Compound, Case, Method, Remark, Electron affinity [eV]
Bi2 O4 Sr1, "two-dimensional crystal, +0.75% biaxial strain in its plane", HSE06@PBE, -, 1.8
ZnSnBr6, sheet, HSE06, -, 4.7
Bi1 Sb1 Se3, two-dimensional crystal, PBE+D3(BJ), -, 4.9
BiAsSe2Te, sheet, TPSS, doubtful, 4.9